{"formula": "amorphous InGaZnO4 of low density (4.75 g/cm³)", "case": "O atom (of a hydroxyl; neighbours Zn at 1.91 Å (which has 3 O), Ga at 1.95 Å (4 O); H at 0.972 Å; 0.97 Å from the defect) at interstitial H (charge +1; as a hydroxyl; nearest metals Zn at 2.4 Å, Ga at 2.5 Å, Zn at 2.7 Å, Zn at 3.3 Å and Zn at 3.3 Å)", "xc": "r2SCAN with half a core hole", "remark": "such values missed their lab check; a learned potential made the glass; includes a lasting rearrangement of the glass", "change in oxygen K-edge X-ray absorption onset energy from that of the same atom without the defect [eV]": 1.90, "O K-edge XAS spectral centroid relative to that of the same atom in the absence of the defect [eV]": 1.32}
{"formula": "amorphous ternary oxide containing gallium and zinc in a mole ratio of 5 to 1", "case": "O atom (neighbours Ga at 1.86 Å (which has 4 O), Ga at 1.89 Å (4 O), Ga at 1.98 Å (4 O); 1.81 Å from the defect) at an O vacancy (charge +2; the missing O was bonded to 3 Ga; nearest metals Ga at 1.8 Å, Ga at 2.4 Å, Ga at 2.6 Å, Ga at 2.9 Å and Ga at 3.3 Å)", "xc": "r2SCAN with a full core hole", "remark": "such values missed their lab check; a learned potential made the glass; includes a lasting rearrangement of the glass", "change in oxygen K-edge X-ray absorption onset energy from that of the same atom without the defect [eV]": -0.22, "O K-edge XAS spectral centroid relative to that of the same atom in the absence of the defect [eV]": -0.39}